Task: estimate the r2SCAN+rVV10 result for the reaction Zr(NMe2)4 → Zr(NMe2)3* + NMe2* (with further changes of bonds; Zr(NMe2)4 = tetrakis(dimethylamido)zirconium) on native copper oxide modeled as Cu₂O(100) with 5.6 bridging OH nm⁻² (1.43 nm² cell) (remark: crowded by its periodic images; the saddle may be that of another motion).
Answer: Zr-O distance at the transition state (a bond that the reaction forms) 2.24 Å, N-Cu distance at the transition state (a bond that the reaction forms) 1.87 Å, Zr-N distance at the transition state (a bond that the reaction breaks) 3.26 Å and lower bound on the transition state's imaginary frequency 86 cm-1

Q: What does BEEF-vdW on rescaled rev-vdW-DF2 geometries give for Zn_Si in CoSi(100) (Co/Si-terminated, site depth 0.6 Å) (remark: the same calculation in rev-vdW-DF2 missed its lab check on pure metals)?
A: The segregation energy (from the like site 4.4 Å deep, negative if this site is favored) is -0.27 eV.

Task: estimate the RPBE result for a single Cu adatom on the Co(0001) surface whose outermost layer is one-quarter Sb (remark: the added element's arrangement is assumed).
Answer: energy change on exchange with a surface atom -0.426 eV

Q: What does r2SCAN+rVV10//rev-vdW-DF2 give for the reaction SiN(C(CH3)(NCH3))(CH3)* → Me-amd* + Si* on Ni-terminated δ-Ni2Si(100) (axes b < a < c) (Me-amd: N,N'-dimethylacetamidinate) (remark: not checked against measurements; the surface itself rearranges)?
A: The reaction energy (each species adsorbed separately) is 0.18 eV.

Q: What does hybrid DFT (HSE06) give for an O vacancy defect neighboring In at the Hf position in monoclinic hafnium dioxide (P2₁/c) (charge +2, spin 1/2, on the O site with 3 Hf at a mean 2.08 Å, about C1 symmetry, nucleus: O with 3 Hf at 2.04 to 2.20 Å, 2.5 Å from the atom with the most spin)?
A: The principal ¹⁷O hyperfine value (smallest in size) is -1.98 MHz, the principal ¹⁷O hyperfine value (middle in size) is -2.68 MHz, the principal ¹⁷O hyperfine value (largest in size) is -69.5 MHz and the core-polarization part of the isotropic ¹⁷O hyperfine coupling is 19.0 MHz.

Q: What does rev-vdW-DF2 give for the elementary step Ru(cyclo[CH₂CHCHCHCHCH])(C₆H₆)(ads) → Ru(C₆H₆)(ads) + cyclo[CH₂CHCHCHCHCH](ads) on the Ru(101̄1) surface?
A: The Ru-C distance in the transition state (breaking bond) is 2.41 Å, the magnitude of the transition state's imaginary frequency (rigid slab) is 79 cm-1, the net Bader charge on the adsorbate in the transition state is -0.77 e and the zero-point correction to the forward barrier is -0.05 eV.

Q: What does DFT (r2SCAN) give for rhombohedral InGaZnO₄ (R3m) with Hf substituting for 25% of the In (3.1×10²¹ dopants per cm³) (crystal with Ga and Zn in separate layers, periodic array of neutral dopants, at the undoped r2SCAN lattice, no spin-orbit coupling) (remark: not checked against measurements)?
A: The band velocity relative to the undoped band's (corrected for the array's band folding, at the Fermi surface) is 0.93, the spectral weight kept by the unfolded band (at the Fermi surface) is 91 %, the share of the band on Hf (at the Fermi surface) is 3.8 % and the share of the band on the replaced atom before doping (at the Fermi surface) is 6.0 %.

Task: estimate the DFT (r2SCAN) result for vacancy-mediated Sn diffusion on the N sublattice in TiAlN₂ (titanium aluminum nitride) (I4₁/amd) (an ordered alloy) (remark: not checked against measurements).
Answer: solute-vacancy binding energy (positive if they attract) 1.73 eV

Task: estimate the DD-PBE0 on HSE06 geometries result for Fe at the Si position in quartz (silicon dioxide) (P3₂21) (charge -2, spin 2, about C2 symmetry, nucleus: Si with 4 O at 1.55 to 1.65 Å, 3.14 Å from the atom with the most spin, mean of 2 alike) (remark: the isotropic part lacks core polarization).
Answer: isotropic ²⁹Si hyperfine coupling a -2.47 MHz and axial ²⁹Si hyperfine coupling b (A∥ = a + 2b) -0.46 MHz

Q: What does DFT (r2SCAN) give for an extra Cu atom in amorphous Ta40W35Si25 (relaxed from the largest voids, mean over sites) (remark: a learned potential made the glass)?
A: The Bader charge of Cu (at rest) is -0.78 e, the Bader volume of Cu (at rest) is 13.1 Å³, the magnetic moment of Cu (at rest) is 0.0 μB and the distance from Cu to its nearest atom (at rest) is 2.27 Å.

Q: What does RPBE on r2SCAN+rVV10 geometries give for a NbN/Hf₀.₅Zr₀.₅O₂/NbN capacitor (polar Pca2_1 (001) film, (110) electrodes, short-circuited) (8 cation planes thick, ordered alloy, rock-salt NbN strained to fit the film, abrupt single-domain model, polarization counted from cubic fluorite) (remark: the same calculation in HSE06 missed its lab check)?
A: The electron barrier (interface that the polarization points away from) is 1.62 eV, the electron barrier (interface that the polarization points toward) is 0.37 eV, the hole barrier (interface that the polarization points away from) is 2.52 eV and the hole barrier (interface that the polarization points toward) is 3.77 eV.

Q: What does TASK give for an O vacancy near the interface of amorphous Al2O3 on amorphous In3GaZn2O8 (1.2 Å into the amorphous Al2O3 from interface 1, at a site bonded to 3 Al) (remark: one site in one model; not converged with the cell's size; a lower structure may be missing; the same calculation in HSE06 missed its lab check)?
A: The effective correlation energy U (charge +1) is -2.26 eV.

Q: What does RPBE ΔSCF on r2SCAN+rVV10 geometries give for a Cl atom (bonded to 3 Ir of the surface) of reacted GeCl4 (split into Cl3Ge (on Ir) and Cl (on Ir)) on Ir(111) (clean surface) (coverage 0.98 per nm²) (remark: not checked against measurements; other products may be lower)?
A: The core-level Cl 2p3/2 binding-energy shift (relative to Cl bonded to Ge in gaseous GeCl4, after adding the adsorbate-free surface's work function) is -2.22 eV.

Task: estimate the HSE06 on r2SCAN geometries result for a Ga atom (bonded to 4 O; to 5 O without the defect; 2.17 Å from the defect) at an O vacancy holding one H (charge +1; as H on metal; the missing O was bonded to 1 In and 2 Ga; nearest metals Ga at 1.8 Å, In at 1.9 Å, Ga at 2.2 Å, Ga at 3.6 Å and Ga at 3.7 Å) in amorphous In-Ga-Zn oxide (In:Ga:Zn = 1:2:1) (remark: such values missed their lab check; a learned potential made the glass; includes a lasting rearrangement of the glass).
Answer: quadrupole coupling C_Q of ⁷¹Ga -15.1 MHz

Task: estimate the HISS result for N on O's site in amorphous In-Ga-Zn oxide (In:Ga:Zn = 5:1:3) (at an O site originally bonded to Ga at 1.88 Å, In at 2.16 Å, In at 2.18 Å, In at 2.23 Å) (remark: a learned potential made the glass; not checked against measurements, and a related check on crystals missed; one site in one model).
Answer: transition level below conduction band (+1/-1) 0.81 eV and transition level above valence band (+1/-1) 2.13 eV

Q: What does RPBE on r2SCAN geometries give for Mn on Rh's site at the coherent twin boundary on (111) in Rh (Fm-3m) (remark: not checked against measurements)?
A: The segregation energy (on the site nearest the fault plane, negative if bound) is -0.032 eV and the segregation energy (on the lowest site near the fault, negative if bound) is -0.051 eV.

Task: estimate the LAK result for D022-TiGa3 (I4/mmm) (r2SCAN structure).
Answer: product ρλ of resistivity and mean free path (constant mean free path, along a) 14.0 ×10⁻¹⁶ Ω m², product ρλ of resistivity and mean free path (constant mean free path, along c) 15.2 ×10⁻¹⁶ Ω m² and product ρλ of resistivity and mean free path (constant mean free path, from the conductivity's mean over directions) 14.4 ×10⁻¹⁶ Ω m²

Task: estimate the r2SCAN ΔSCF result for an O interstitial defect neighboring an O interstitial defect in germanium-I (at the measured lattice, charge 0, atom: Ge with 2 O at 1.79 Å and 2 Ge at 2.40 Å, 1.8 Å from the defect) (remark: such values missed their lab check; one k-point can split like atoms by about 0.3 eV; it made Ge-O's shifts about four times too small; r2SCAN's shift here is over 25% off that measured for like bonds).
Answer: core-level Ge 2p binding-energy shift (relative to the perfect crystal) 0.46 eV

Task: estimate the B2GP-PLYP-D3(BJ)//ωB97X-D3(BJ) result for gaseous PdF3 (name: palladium trifluoride) (remark: not checked against measurements; a ground state's spin is unsure).
Answer: adiabatic ionization energy 12.35 eV

Task: estimate the a collision-limit estimate on ωB97M-V//PBE0-D3(BJ) result for the gas-phase reaction Mo(iPr)F5 → MoF5 + iPr (remark: not checked against measurements).
Answer: log10 of an upper bound on the high-pressure rate constant in s⁻¹ (200 °C) 9.5, log10 of an upper bound on the high-pressure rate constant in s⁻¹ (300 °C) 11.4 and log10 of an upper bound on the high-pressure rate constant in s⁻¹ (400 °C) 12.6

Task: estimate the HSE06+rVV10 on r2SCAN+rVV10 geometries result for Co/1T-HfS₂ monolayer with one upper-face S monovacancy (one Co atom, no substrate) (where it lands from above, in a periodic sheet of 47 atoms) (remark: the spin state depends on the k-mesh).
Answer: highest filled level relative to the vacuum (on the atom's side) -5.00 eV and lowest empty level relative to the vacuum (on the atom's side) -4.71 eV

Task: estimate the r2SCAN+rVV10 result for beryllium-doped wurtzite ZnO (25% of cation sites) ((0001) film at 0% biaxial strain, one quasi-random Zn36Be12O48 cell).
Answer: mean Bader charge of Zn 1.29 e, mean Bader charge of Be 1.76 e and mean Bader charge of O -1.40 e

Q: What does r2SCAN+rVV10 give for HfCl4 adsorbed on a full inhibitor layer of butylphosphonic acid (bound by BuPO3H2 → PC4H10O3* + ½ H2; 5.6 per nm²), less one molecule per cell, on bare TiN(100) surface (1.78 nm² cell)?
A: The shortest distance from the molecule's Hf to an inhibitor's H is 2.99 Å, the height of the precursor's Hf above the undisturbed layer's top heavy atom is 1.3 Å and the net Bader charge of the adsorbed molecule is 0.01 e.

Q: What does r2SCAN on HSE06 geometries give for Cu at the Zr position in monoclinic zirconium oxide (charge 0, spin 1/2, about C1 symmetry)?
A: The net spin on all the Cu atoms is 0.00 electrons, the net spin on all the O atoms is 1.03 electrons and the net spin on all the Zr atoms is -0.04 electrons.

Q: What does ωB97X-D3(BJ) give for gaseous SnH2(OH)2⁻ (doublet, anion of: dihydridodihydroxotin)?
A: The zero-point energy is 1.015 eV, the lowest harmonic wavenumber is 109 cm-1 and the highest harmonic wavenumber is 3873 cm-1.

Q: What does transition-state theory on rev-vdW-DF2//r2SCAN+rVV10 give for the reaction SiH4 → SiH3* + H* on OH-terminated amorphous Al₂O₃ (7.2 OH nm⁻²) (1.11 nm² cell, gas at 10 Pa) (remark: this method missed its lab check on sticking probabilities; includes a surface proton's move; one patch of a glass that a learned potential made; the slab has a lower form; with estimated vibrations)?
A: The log10 of the rate constant of the reaction from the adsorbed state in s⁻¹ (250 °C) is 1.5.

Q: What does HSE06-D3(BJ)//r2SCAN+rVV10 give for the reaction Al* + 3 F* + 2 HCOOH(g) → Al vacancy + AlF(HCOO)2(g) + 2 HF(g) at a top Al atom (originally bonded to 4 F and 2 O) on amorphous AlOF (in a rebuilt form of the surface, 1.39 nm² cell) (remark: r2SCAN+rVV10 missed its lab check on which materials etch; one site of one small amorphous model)?
A: The overall reaction energy per atom removed is 5.06 eV.

Task: estimate the ωB97X-D3(BJ) result for the transition state of the gas-phase abstraction Ru(cymene)(chd) + OH → Ru(cyclo[C(C(CH3)2)CHCHC(CH3)CHCH])(chd) + H2O (doublet path; chd: 1,3-cyclohexadiene, cymene: p-cymene).
Answer: C-H distance (breaking bond) 1.41 Å, C-H Mayer bond order (breaking bond) 0.45, O-H distance (forming bond) 1.24 Å and O-H Mayer bond order (forming bond) 0.46

Task: estimate the HSE06 ΔSCF on r2SCAN+rVV10 geometries result for a surface Si atom (bonded to 4 N, and to N of the adsorbate; 1.6 Å below the adsorbate-free surface's top heavy atom) beside the adsorbed product of the step N-H* + Hf(NMe2)4 → N-Hf(NMe2)3* + HNMe2 on amorphous Si₃N₄ with NH₂ and NH surface densities of 4.3 and 4.3 nm⁻², respectively (coverage 0.86 per nm²) (remark: its lab check passed, but had no case like this; one small patch, and a learned potential made the glass; the surface is metastable, as it has a lower form; the product may have lower forms).
Answer: core-level Si 2p3/2 binding energy (from the vacuum level of the adsorbate-free surface, calibrated to one measured line) 105.34 eV and core-level Si 2p3/2 binding-energy shift (relative to the substrate's own line) 0.07 eV

Q: What does ωB97M-V//ωB97X-D3(BJ) give for the reactant complex of the gas-phase reaction Al(CH3CH(CH3)O)(CH3)2 + Si(OH)(OSiH3)3 → Al(CH3CH(CH3)O)(CH3)(OH) + Si(CH3)(OSiH3)3 (singlet; second reactant: a molecular model of a lone silanol; surface modeled: silica) (remark: not checked against measurements)?
A: The enthalpy at 298 K relative to the separated reactants is -99.3 kJ/mol.

Q: What does ωB97M-V/SMD//B3LYP-D4 give for the aqueous cleavage of the Si-Si bond of SiH2(OH)-SiH2CH3 (a cluster model of carbon-doped silicon) by HF (3 further explicit waters, etchant at 1 mol/L, associative path) (remark: this method missed its lab check)?
A: The gas-phase electronic part of the Gibbs energy barrier at 25 °C is 84.2 kJ/mol, the continuum solvation part of the Gibbs energy barrier at 25 °C is -32.0 kJ/mol, the zero-point part of the Gibbs energy barrier at 25 °C is 4.7 kJ/mol, the thermal enthalpy part of the Gibbs energy barrier at 25 °C is 0.4 kJ/mol and the entropic (-TΔS) part of the Gibbs energy barrier at 25 °C is 45.8 kJ/mol.

Task: estimate the B2GP-PLYP-D3(BJ)//ωB97X-D3(BJ) result for gaseous MnCp2 (name: bis(cyclopentadienyl)manganese) (remark: not checked against measurements; the double hybrid and the other functionals disagree; a ground state's spin is unsure).
Answer: adiabatic electron affinity 1.32 eV